DFT results

Compound, System, Theory, Remark, Result
amorphous Ga-Zn oxide (Ga:Zn = 1:1), "O atom (bonded to 2 Ga and 1 Zn at 1.81 to 2.08 Å), defect-free, quenched sample 5", HSE06 on r2SCAN geometries, such values missed their lab check; a learned potential made the glass, ¹⁷O quadrupolar coupling constant C_Q 5.64 MHz
amorphous Ga-Zn mixed oxide with a molar Ga-to-Zn ratio of 1:5, "O atom (bonded to 2 Ga and 1 Zn; 3.01 Å from the defect) at an O vacancy holding one H (charge -1; as H on metal; the missing O was bonded to 2 Ga and 1 Zn; nearest metals Ga at 1.4 Å, Ga at 1.6 Å, Zn at 1.7 Å, Zn at 3.2 Å and Zn at 3.3 Å)", LAK on r2SCAN geometries, "such values missed their lab check; a learned potential made the glass; it may ionize in a larger cell; metals trap two of the electrons, and in HSE06 such forms are almost never as stable as charge +1", ¹⁷O quadrupolar coupling constant C_Q 4.65 MHz
amorphous Ga-Zn mixed oxide with a molar Ga-to-Zn ratio of 2:1, "O atom (bonded to 2 Ga and 1 Zn; 3.09 Å from the defect) at an O vacancy (charge 0; the missing O was bonded to 2 Ga and 2 Zn; nearest metals Ga at 1.6 Å, Ga at 1.8 Å, Zn at 2.5 Å, Zn at 2.6 Å and Zn at 2.8 Å)", HSE06 on r2SCAN geometries, such values missed their lab check; a learned potential made the glass, ¹⁷O quadrupolar coupling constant C_Q 5.92 MHz
amorphous In-Ga oxide (In:Ga = 1:1), "O atom (bonded to 2 In and 1 Ga; 3.92 Å from the defect) at an O vacancy holding two H (charge +2; as one H on metal and a hydroxyl; the missing O was bonded to 3 Ga; nearest metals Ga at 1.9 Å, Ga at 2.0 Å, Ga at 2.4 Å, In at 3.3 Å and Ga at 3.3 Å)", HSE06 on r2SCAN geometries, such values missed their lab check; a learned potential made the glass, ¹⁷O quadrupolar coupling constant C_Q 5.56 MHz
amorphous In-Zn mixed oxide with a molar In-to-Zn ratio of 2:1, "O atom (bonded to 2 In and 1 Zn at 1.97 to 2.04 Å), sample 3, generated by quenching, no defect introduced", HSE06 on r2SCAN geometries, such values missed their lab check; a learned potential made the glass, ¹⁷O quadrupolar coupling constant C_Q -2.77 MHz
amorphous In-Ga-Zn-O (In:Ga:Zn = 5:1:6), "O atom (bonded to 1 In and 2 Zn; 2.89 Å from the defect) at interstitial H (charge +1; as a hydroxyl; nearest metals In at 2.5 Å, In at 2.6 Å, In at 2.7 Å, Ga at 2.7 Å and Zn at 3.0 Å)", r²SCAN, such values missed their lab check; a learned potential made the glass, ¹⁷O quadrupolar coupling constant C_Q 4.62 MHz; quadrupolar asymmetry 0.53
amorphous In-Ga mixed oxide with a molar In-to-Ga ratio of 1:2, "O atom (bonded to 3 Ga; 3.41 Å from the defect) at interstitial H (charge -1; as H on metal; nearest metals Ga at 1.5 Å, In at 2.7 Å, Ga at 2.8 Å, Ga at 3.5 Å and Ga at 3.6 Å)", HSE06 on r2SCAN geometries, such values missed their lab check; a learned potential made the glass; usually not the lowest form at this charge; includes a lasting rearrangement of the glass, ¹⁷O quadrupolar coupling constant C_Q 6.46 MHz
amorphous In-Ga-Zn-O (In:Ga:Zn = 1:4:1), "O atom (neighbours Ga at 1.95 Å (which has 5 O), Ga at 2.10 Å (5 O), In at 2.14 Å (5 O), In at 2.17 Å (6 O); 2.45 Å from the defect) at an O vacancy (charge 0; the missing O was bonded to 1 In, 2 Ga and 1 Zn; nearest metals Ga at 1.5 Å, Zn at 1.7 Å, Ga at 2.3 Å, In at 2.3 Å and Ga at 3.5 Å)", r²SCAN, such values missed their lab check; a learned potential made the glass, ¹⁷O quadrupolar coupling constant C_Q -2.26 MHz; quadrupolar asymmetry 0.49
amorphous In-Ga-Zn-O (In:Ga:Zn = 2:3:1), "O atom (bonded to 1 In and 3 Ga at 1.84 to 2.43 Å), sample 6, generated by quenching, no defect introduced", r²SCAN, such values missed their lab check; a learned potential made the glass, ¹⁷O quadrupolar coupling constant C_Q -3.22 MHz; quadrupolar asymmetry 0.26
amorphous In-Ga-Zn-O (In:Ga:Zn = 10:1:1), "O atom (bonded to 3 In; 4.00 Å from the defect) at an O vacancy with one H 3.3 Å away (charge -1; as H on metal; the missing O was bonded to 2 Ga and 1 Zn; the metals nearest to the vacant site are Ga at 1.6 Å, In at 2.0 Å, Ga at 2.2 Å, Zn at 3.3 Å and In at 3.7 Å)", r²SCAN, "such values missed their lab check; a learned potential made the glass; it may ionize in a larger cell; metals trap two of the electrons, and in HSE06 such forms are almost never as stable as charge +1; includes a lasting rearrangement of the glass", ¹⁷O quadrupolar coupling constant C_Q 4.73 MHz; quadrupolar asymmetry 0.61
amorphous In-Ga-Zn-O (In:Ga:Zn = 4:1:1), "O atom (bonded to 3 In and 1 Zn; 3.33 Å from the defect) at an O vacancy (charge 0; the missing O was bonded to 2 In and 1 Ga; nearest metals Ga at 1.6 Å, In at 1.8 Å, In at 2.5 Å, In at 3.3 Å and In at 3.5 Å)", r²SCAN, "such values missed their lab check; a learned potential made the glass; the sign means little, as η is near 1", ¹⁷O quadrupolar coupling constant C_Q 2.36 MHz; quadrupolar asymmetry 0.97
amorphous In-Zn mixed oxide with a molar In-to-Zn ratio of 1:5, "O atom (bonded to 4 Zn; 3.32 Å from the defect) at an O vacancy (charge 0; the missing O was bonded to 2 In and 2 Zn; nearest metals In at 1.7 Å, Zn at 1.9 Å, Zn at 2.1 Å, In at 2.9 Å and Zn at 3.2 Å)", HSE06 on r2SCAN geometries, such values missed their lab check; a learned potential made the glass; it may ionize in a larger cell, ¹⁷O quadrupolar coupling constant C_Q -1.48 MHz